Computed values

V4C3As in P63/mmc by DFT-r2SCAN => compression modulus 257 GPa
Sr2MgRh4Ga3 in P-4m2 by DFT-r2SCAN => principal EFG component Vzz at the Sr site 0.34 ×10²¹ V/m², EFG asymmetry parameter η at the Sr site 0.59, unsigned quadrupole coupling constant (QCC) of Sr 2.49 MHz, highest ν_NQR(Sr) 0.404 MHz, principal EFG component Vzz at the Mg site 0.46 ×10²¹ V/m², EFG asymmetry parameter η at the Mg site 0.00